DFT results

wurtzite-type GaN with lanthanum substituted on 33.3% of the cation sites, (0001) film at -1% biaxial strain, one quasi-random Ga32La16N48 cell, single domain / r²SCAN+rVV10 (remark: this method missed its lab check) / piezoelectric charge constant d33,f of a clamped film, perpendicular to the film plane 3.01 pm/V
polar orthorhombic (Pca21) Hf0.5Zr0.5O2 with Lu on 6.25% of the cation sites and compensating vacancies on 1.56% of the O sites, (111) film at +2% biaxial strain, one quasi-random Hf15Zr15Lu2O63 cell, single domain, axis 1 the long one and 3 along the polarization as counted from fluorite / r2SCAN (remark: not checked against measurements) / piezoelectric charge constant d33,f of a clamped film, perpendicular to the film plane 0.21 pm/V
polar orthorhombic (Pca21) Hf₀.₅Zr₀.₅O₂ with Mg on 6.25% of the cation sites and compensating vacancies on 3.12% of the O sites, (001) film at 0% biaxial strain, one quasi-random Hf15Zr15Mg2O62 cell, single domain, axis 1 the long one and 3 along the polarization as counted from fluorite / LDA (remark: not checked against measurements) / piezoelectric charge constant d33,f of a clamped film, perpendicular to the film plane -1.87 pm/V
polar orthorhombic (Pca21) Hf0.5Zr0.5O2 with Mg on 3.12% of the cation sites and compensating vacancies on 1.56% of the O sites, (001) film at -2% biaxial strain, one quasi-random Zr16Hf15MgO63 cell, single domain, axis 1 the long one and 3 along the polarization as counted from fluorite / PBEsol (remark: not checked against measurements; functionals disagree widely) / piezoelectric charge constant d33,f of a clamped film, perpendicular to the film plane -1.47 pm/V